When Ba₂LaTaO₆ (space group P2₁/c) is calculated with DFT-HSE06, the mean atomic volume is 16.1 Å³ per atom.